When the insertion of BCl into H3Ge-Cl is calculated with MP2 (Psi4, basis: jun-cc-pV(Q+d)Z), the binding energy of the complex is 9.83 kJ/mol, the insertion barrier is 31.31 kJ/mol and the reaction energy is -289.88 kJ/mol.

When a Σ7(123) molybdenum grain boundary with sulfur in interstice 1 and chlorine replacing the host atom at the spacious site is calculated with r2SCAN, the segregation energy per defect is -2.66 eV, the boundary energy is -2.56 J/m², the excess volume is 1.82 Å and the specific resistance is 1.656 fΩ m².

We ran a tunnelling model on r²SCAN (VASP, relaxed) on Ga for Si in plane 3 (site 1, with 4 Si as neighbours) at a contact of amorphous Ti0.50Si0.50 on Si, sample 14 and found that its log10 of the contact resistivity in Ω cm² is -9.15.

We ran PET-MAD (a learned potential, grain ang: 20, relaxed ang: 14) on the second configuration of the Cu Σ5(310) GB and found that its boundary energy is 1.29 J/m² and its excess volume is 0.267 Å.

When atomic oxygen on the W(110) surface following a 10 L O2 exposure at 250 K is calculated with kinetic Monte Carlo on BEEF-vdW (Quantum ESPRESSO), the oxygen coverage is 0.88 ML.

When B for Si in plane 1 (site 1, with 1 Ti and 4 Si as neighbours) at a contact of amorphous Ti0.50Si0.50 on Si, sample 10 is calculated with PET-MAD (a learned potential, unrelaxed), the segregation energy from the bulk is -0.237 eV.

When Ge hopping along Si³⁺-Si³⁺-O at a Si(110)/SiO2 interface, model H (entry 10: Si-Si 2.32 Å, Si-O-Si 122°) at +4.0% strain is calculated with r²SCAN (CP2K, on a learned potential's structure, mesh: 2, spin orbit: False), the formation energy relative to the atom in crystalline Si is 2.91 eV and the energy change in the hop is 0.310 eV.

We ran HSE06 + spin-orbit coupling on substitutional Sb on Si site 3 (2 Ti and 4 Si neighbors) in layer 2 of the a-Ti0.50Si0.50/Si interface (sample 14) and found that its segregation energy from the bulk is -1.00 eV and its shift of the electron barrier is -0.067 eV.

We ran r²SCAN (VASP, relaxed, force limit: 0.01) on C migrating along the Si⁰–Si³⁺–O path at the Si(110)/SiO2 interface (model A, entry 8, Si–Si distance 2.34 Å, Si–O–Si angle 134°) under -6.0% strain and found that its formation energy relative to the atom in crystalline Si is 0.3 eV and its energy change in the hop is 4.16 eV.

When a Σ17(410) GB in Mo with C occupying interstitial position 1 is calculated with LDA (CP2K, unrelaxed, basis: double-ζ polarised), the specific resistance is 0.7708 fΩ m².

We ran r²SCAN (CP2K, on a learned potential's structure) on a Σ3(111) grain boundary in Mo with its tight atom taken out, in a 2-fold cell and found that its specific resistance is 0.828 fΩ m².

We ran PET-MAD (a learned potential) on Si hopping along S(for O)-Si⁴⁺-O at a Si(001)/SiO2 interface, model A (around 30: Si-O-Si 161° and 154°) and found that its formation energy relative to the atom in crystalline Si is 3.64 eV and its energy change in the hop is -0.304 eV.